Computed values

Calculations on anatase TiO2 with 1 Bi for Ti and 1 F for O in 16 formula units (lowest arrangement found, stress-free, space group P1, the ideal anatase cell's axes a ≤ b) with DFT-LDA (remark: not checked against measurements; functionals give different space groups) yield a lattice constant a of 3.748 Å, a lattice parameter b of 3.762 Å, a lattice parameter c of 9.794 Å, a unit-cell volume per formula unit (V/Z) of 34.52 Å3 and a largest departure of a unit-cell angle from 90° of 0.1 deg.